According to r2SCAN+rVV10, CdZnMg4S6 in C2/m, No. 12 (at 5 GPa) has a calculated direct band gap of 2.232 eV.
According to r2SCAN, AlNi4Sc in Cmmm, No. 65 has a mass per unit volume of 6.531 g/cm^3, an avg. NN distance rNN of 2.437 Å, a lattice parameter a of 4.804 Å, a cell length b of 8.163 Å, a cell length c of 3.977 Å and an average Al-site bond length (8 nearest neighbors) of 2.397 Å.
According to r2SCAN+D3(BJ), Nb2TaS6H3 in Cm, No. 8 (lattice fixed to that of TaNb2Se6H3) (remark: without LO-TO splitting) has a top zone-centre optical mode of 1292 cm-1.
At the r2SCAN+D3(BJ) level, Al2Ti6C in Fm-3m, No. 225 shows a calculated bandgap of 0.0 eV.
At the r2SCAN+D3(BJ) level, ordered CsLaS0.5Se1.5 in P3m1, No. 156 (biaxially strained by +1.5% in the (0001) plane) shows an energy relative to the unstrained structure of 3.474 meV/atom and an average in-plane normal stress (+ tensile, − compressive) of 1.049 GPa.
According to r2SCAN, GaRuSr in P4/nmm, No. 129 has a cell volume per atom of 24 Å3/atom.
According to r2SCAN, scandium tantalate in I-4m2, No. 119 (-2.25% [001] uniaxial strain) has an average strain perpendicular to the loading direction of 0.556 %.
At the HISS level, TiMnCoSn in F-43m (+3% biaxial strain in the (001) plane) (remark: doubtful) shows a calculated direct band gap of 1.677 eV.
At the vdW-DF3-opt1 level, In2BiSbS2 in Cm (-2% uniaxial strain along [010]) shows an energy relative to the unstrained structure of 1.771 meV/atom and an applied uniaxial stress (σ > 0 for tension) of -1.001 GPa.
At the r2SCAN-L level, Sc2Si3 in Imm2 shows a cell volume per atom of 18 Å3/atom.
According to PBEsol, TlS3Cl in R3m, No. 160 has a cell volume per atom of 28 Å3/atom.
According to r2SCAN+D3(BJ), Ti3S2Se4 in P3m1 (+0.5% biaxial strain in the (0001) plane) has a lattice parameter a of 3.506 Å, a cell length c of 17.80 Å, a mass per unit volume of 4.588 g/cm^3, an avg. NN distance rNN of 2.489 Å, a min. Se–1NN distance of 2.538 Å and a longest Se bond length in the first coordination shell of 2.565 Å.